Simulation summary

| Compound | Theory | Remark | Log10 of the forward rate constant in s⁻¹ (200 °C) | Log10 of the forward rate constant in s⁻¹ (300 °C) | Log10 of the forward rate constant in s⁻¹ (400 °C) | Log10 of the backward rate constant in s⁻¹ (300 °C, per site at unit coverages) | Log10 of the reaction probability per collision from the gas (300 °C) |
|---|---|---|---|---|---|---|---|
| reaction PhMe* → cyclo[C(CH2)CHCHCHCHCH]* + H* on Mo(110) | harmonic transition-state theory on r2SCAN+rVV10//rev-vdW-DF2 | the same calculation in rev-vdW-DF2 missed its lab check on barriers | 11.6 | 11.8 | 12.0 | 3.0 | 0.0 |
| reaction RuCp2* → Ru(Cp)* + (Cp)* on Ru(10-15) | harmonic transition-state theory on RPBE//rev-vdW-DF2 | DFT didn't follow the whole path | 11.0 | 11.2 | 11.3 | -6.2 | -0.1 |